Calculated properties

A C atom (in C10H24N3W; bonded to N and 3 C; one of 2 alike) of the adsorbed product of the step W(NtBu)2(NMe2)2 → W(NtBu)2(NMe2)* + NMe2* on clean TiN(100) (adsorbed at an areal density of 0.86/nm²) was studied in r2SCAN+rVV10 (remark: the product may have lower forms), where its bond length C-N equals 1.44 Å, its bond length C-C equals 1.53 Å and its height above the adsorbate-free surface's top heavy atom equals 4.1 Å.